Simulation summary

r2SCAN meta-GGA gives Cl at the Cu(111)/TiN(111) coincidence interface with N-terminated TiN (solute replacing Cu, d = 0.8 Å from the interface plane, solute density 1/0.66 nm⁻², coincidence cell 4:3, twist 30°, ε(TiN) = -2.4%, -2.4%) (remark: not checked against measurements; an idealized interface, with no sites tried inside the TiN) an E_seg relative to a substitutional site in bulk Cu (negative if bound) of -0.45 eV.
r2SCAN meta-GGA predicts that Ru solute at the Σ9 (111)/(-1-15)[1-10] asymmetric tilt GB in fcc Cu (substitutional at a Cu site 1.4 Å from the GB plane, one solute per 1.00 nm²) (remark: this method missed its lab check) has an E_seg relative to a substitutional site in bulk Cu (negative if bound) of -0.07 eV.
RPBE gives phosphorus at the coincidence-lattice interface of copper (111) with the (0001) face of β-phase Si3N4 (area per solute 0.50 nm², supercell with 9:1 surface cells, rotation angle 0°, in-plane strains in Si3N4 of -0.3% and -0.3%) (remark: not checked against measurements; an idealized interface, with no sites tried inside the Si3N4) a minimum segregation energy over all sites, relative to a substitutional site in bulk Cu (negative if bound) of -0.45 eV.
r2SCAN meta-GGA gives Ag at the coincidence-site interface formed by Cu(111) and wurtzite-type AlN(0001) with Al termination (area per solute 0.72 nm², supercell with 13:9 surface cells, rotation angle 13.9°, in-plane strains in AlN of -2.2% and -2.2%) (remark: not checked against measurements; an idealized interface, with no sites tried inside the AlN) a minimum segregation energy over all sites, relative to a substitutional site in bulk Cu (negative if bound) of -0.27 eV.